Calculations on a surface O atom (bonded to Zn and Ga, and to O of the adsorbate; 0.6 Å below the adsorbate-free surface's top heavy atom) beside intact adsorbed O3 on amorphous InGaZnO4 with 6.9 OH per nm² (coverage 0.86 per nm²) with r2SCAN+rVV10 (remark: one small patch, and a learned potential made the glass; the surface is metastable, as it has a lower form; a bond of the surface opens) yield an internuclear distance of the oxygen-zinc bond of 1.93 Å, an internuclear distance of the oxygen-gallium bond of 1.98 Å and a length of the O–O bond to the adsorbate of 1.49 Å.
With r2SCAN+rVV10, we obtain for a surface O atom (bonded to Zn, and to Zr of the adsorbate; accepting an H bond from O; 0.5 Å above the adsorbate-free surface's top heavy atom) beside the adsorbed product of the step O-H* + Zr(NMe2)4 → O-Zr(NMe2)3* + HNMe2 on hydroxylated wurtzite ZnO(0001) (5.6 bridging OH/nm²) (0.92 nm⁻² coverage) (remark: the slab has an unscreened polarization field; the product may have lower forms) an internuclear distance of the oxygen-zinc bond of 1.94 Å, an interatomic distance of the O-Zr bond (substrate to adsorbate) of 1.88 Å and a d(H···A) of the H-bond accepted from O of 2.01 Å.